We ran mBEEF on the (10-10) surface of Cd3SSeTe (space group P63mc) (3.8 Å film) and found that its calculated E_g (direct) is 1.799 eV.
We ran DFT (PBEsol) on a Zn dopant on a Sc site (Zn_Sc) (site 1 of 2) in yttrium scandium oxide Y₃ScO₆ (space group R3̄) (1 out of 4) and found that its total magnetic moment per cell is 1 μB and its largest on-site spin moment is 0.127 μB.
We ran DFT (PBEsol) on a Ti dopant on a Ge site (Ti_Ge) (site 1 of 2) in GeS₂ (space group Fdd2) (1 out of 12) and found that its calculated width of the largest electronic gap close to E_F is 1.380 eV and its calculated HOMO-LUMO energy gap ΔE_HL is 1.380 eV. Experimentally, undoped GeS2 (amorphous) has an optical gap of 3.07 eV (298 K, Tauc gap).
When a neutral Al-site vacancy (V_Al) in Hf-Pd-Al compound HfPd₆Al (space group P4/mmm) (32-atom host supercell) is calculated with r2SCAN meta-GGA, the average outward movement of the atoms coordinating the defect site is 0.024 Å and the maximum displacement of a host atom from its unrelaxed position is 0.083 Å.
We ran HSE06 hybrid DFT on a slab model of the (101) surface of Ti-Pt-Zn compound Ti₄PtZn (≈9-Å-thick layer) and found that its E_vac − E_F is 3.1 eV.
We ran DFT (PBEsol) on a neutral Al self-interstitial (Alᵢ) in Y-Ni-Al compound Y₂NiAl₈ (space group P4/mmm) (33-atom cell, μ_i = μ_i(pure element)) and found that its E_form is 1.3 eV.
When the W-Ru-Cu-Al compound W₂RuCuAl₄ (space group Pmm2) is calculated with MS-PBEl, the N(E) within ~0.4 eV of E_F is 0.515 states/eV per atom.
When the lanthanum samarium nitride LaSmN₂ (space group P4/mmm) is calculated with HISS (remark: doubtful: the run may have ended in a false, metastable or unconverged electronic or spin state), the calculated E_gap is 0.0 eV.